DFT results

Formula & Symmetry & Case & Theory & Remark & Greatest distance moved by any host atom [Å] \\
\hline
rhombohedral CaIn$_2$SnO$_6$ & R3 & neutral interstitial F atom (F$_{i}$), 30-atom supercell & r2SCAN meta-GGA & - & 0.242 \\
Ba2Mn2As2O & C2/m & neutral H interstitial, 28-atom cell & r2SCAN meta-GGA & - & 0.214 \\
hexagonal Mg$_{15}$Sc & P$\bar{6}$m2 & neutral interstitial H atom (H$_{i}$), 48-atom supercell & r2SCAN meta-GGA & - & 0.090 \\
monoclinic BaAu$_3$Si & C2/m & neutral Si on the Au site (Si$_{Au}$) (8-fold site), 30-atom supercell & r2SCAN meta-GGA & - & 0.312 \\
rhombohedral ZrTi$_3$CrC$_5$ & R3m & neutral C vacancy defect (Vac$_{C}$) (site 1 of 5), 40-atom supercell & r2SCAN meta-GGA & doubtful: the cells may differ in a second way, such as a distortion that only some of them made, so their differences needn't come from the stated change & 0.208 \\
YbHg & Pm-3m & neutral Hg interstitial, 32-atom cell & r2SCAN meta-GGA & - & 1.143 \\
hexagonal Ta$_3$Bi$_2$S$_6$ & P6$_3$/mcm & neutral interstitial O atom (O$_{i}$), 44-atom supercell & r2SCAN meta-GGA & - & 2.829 \\
monoclinic YNbO$_4$ & P2/c & neutral interstitial O (O$_{i}$), 24-atom supercell & HSE06 hybrid DFT & - & 0.495 \\
monoclinic Cd$_5$Zn$_3$S$_7$Te & Cm & neutral interstitial O atom (O$_{i}$), 32-atom supercell & r2SCAN meta-GGA & - & 0.549 \\
hexagonal CaLa$_3$Te$_4$ & P6$_3$/mmc & neutral interstitial La (La$_{i}$), 64-atom supercell & r2SCAN meta-GGA & - & 2.603 \\
SrIn5 & F-43m & neutral In interstitial, 24-atom cell & r2SCAN meta-GGA & - & 1.969 \\
triclinic Sn$_2$Ge$_6$SeTe$_7$ & P1 & neutral interstitial Sn (Sn$_{i}$), 32-atom supercell & DFT (PBEsol) & - & 2.959 \\
trigonal BaMg$_2$FeH$_8$ & P$\bar{3}$m1 & neutral interstitial O atom (O$_{i}$), 36-atom supercell & HSE06 hybrid DFT & - & 1.041 \\
monoclinic In$_3$Ga$_3$N$_4$As$_2$ & Cm & neutral In vacancy defect (Vac$_{In}$) (next to 1 N), 36-atom supercell & r2SCAN meta-GGA & - & 0.588 \\
Pb5ZnS5Te & P1 & neutral H interstitial, 24-atom cell & r2SCAN meta-GGA & - & 0.373 \\
cubic Hf$_6$Al$_2$N & Fm$\bar{3}$m & neutral interstitial H atom (H$_{i}$), 36-atom supercell & r2SCAN meta-GGA & - & 0.114 \\